Within r2SCAN meta-GGA, amorphous indium gallium zinc oxide (In:Ga:Zn = 3:1:1 in atomic ratio) with interstitial oxygen (O_a–O_b peroxo species when q = 0, r(O_a–Ga) = 2.08 Å, r(O_a–In) = 2.11 Å, r(O_b–In) = 2.18, 2.24, 2.43 Å) (remark: a learned potential made the glass; not checked against measurements, and a related check on crystals missed; a single hole may be bound too weakly; one site in one model; a lower form of another sort isn't counted) is found to have a (0/−1) thermodynamic transition level below the conduction band edge of 0.63 eV, a (−1/−2) thermodynamic transition level below the conduction band edge of 0.87 eV, a (0/−1) thermodynamic transition level above the valence band edge of 0.61 eV and a (−1/−2) thermodynamic transition level above the valence band edge of 0.38 eV. Within r2SCAN meta-GGA, an In atom (bonded to 5 O; 3.80 Å from the defect) at interstitial H (charge -1; as H on metal; nearest metals Ga at 1.8 Å, In at 2.0 Å, Zn at 2.5 Å, In at 3.1 Å and Ga at 3.2 Å) in In-Ga-Zn oxide (amorphous, 2:1:1 metal atomic ratio) (remark: such values missed their lab check, which had only other elements; a learned potential made the glass; usually not the lowest form at this charge) is found to have a C_Q (e²qQ/h) of ¹¹⁵In of -252 MHz and an EFG asymmetry parameter η of 0.67. Within r2SCAN-D4/SMD//B3LYP-D4 with 12 explicit outer waters, the aqueous half-reaction [Ru(OH)5(H2O)]⁻ + H⁺ + e⁻ ⇌ [Ru(OH)4(H2O)2]⁻ (remark: the method's mean absolute error on like measurements is 0.30 V) is found to have a standard reduction potential vs. SHE of 0.10 V. the Os-rich anti-phase boundary on the (1 0 0) plane with translation vector 1/2[1 -1 1] in OsAl (CsCl structure) was studied in PBEsol + SOC + Landauer transport (remark: the same calculation in r2SCAN missed its lab check on pure metals' clean boundaries), where its RA product equals 5.45 fΩ m², its electron reflection coefficient R (mean) equals 86.8 % and its Landauer conductance divided by cross-sectional area equals 0.1594 ×10¹⁵ S/m². The reaction SiH2Cl2(g) → SiHCl2* + H* (dissociative adsorption) at the two atoms of one dimer (bare Ge and bare Ge) on clean germanium-terminated silicon (001) surface, 2×1 (2.36 nm² slab cell) was studied in transition-state theory on rev-vdW-DF2//r2SCAN+rVV10 (remark: r2SCAN+rVV10 missed its lab check on barriers), where its common logarithm of the rate constant in s⁻¹ for the adsorbed reactant to cross the barrier at 800 °C equals 9.2 and its common logarithm of the rate constant in s⁻¹ for the adsorbed reactant to cross the barrier at 1000 °C equals 9.6. V_O + 2 H near the a-HfO2/a-InGaZn4O7 interface (5.4 angstroms inside the HfO2 (amorphous) from interface 1) was studied in TASK (remark: one site in one model; shallow levels aren't counted; the passivant doesn't stay bonded at the defect; the defect moves or rebonds away from this site), where its stable charge state across the a-InGaZn4O7 band gap equals 4 e. Within ωB97M(2) with measured sublimation enthalpies and rev-vdW-DF2's formation energy of the solid, the reaction Ni(CH2CHCH2)Cp(g) + 6 SiH2I2(g) → NiSi2(s) + CpH(g) + 4 SiHI3(g) + CH3CHCH2(g) + 3 H2(g) (remark: the same calculation in ωB97M-V missed its lab check) is found to have a 298 K reaction enthalpy of -1.00 eV. Within r2SCAN-D4//ωB97X-D3(BJ), the gas-phase dissociation ZrCpMe → ZrCp + CH3 (remark: not checked against measurements; a ground state's spin is unsure) is found to have a bond strength (BDE, 0 K) of 2.83 eV.